DFT results

W at the Σ7 (321)[-111] symmetric tilt grain boundary in fcc Ir, substituting for Ir, 1.21 solute atoms per nm² by DFT (r2SCAN) (remark: the solute's site lies off the boundary plane) → min. W-Ir interatomic distance, d_min 2.61 Å, Bader-analysis charge state of the tungsten solute (negative = electrons gained) 1.37 e, additional expansion perpendicular to the boundary plane vs. the clean boundary 0.01 Å